Calculated properties

pristine β-Si3N4(0001), etch step F2(g) → 2 F (each on 1 Si) (F2 breaking its F-F bond), simulation cell of 1.50 nm²; r²SCAN+rVV10 (remark: the surface is metastable, as it has a lower form); highest occupied level of the slab (before the step, relative to vacuum) -6.21 eV; lowest unoccupied level of the slab (before the step, relative to vacuum) -3.33 eV; change in the cell's outward dipole (with the products adsorbed, from the surface before the step) -0.31 e Å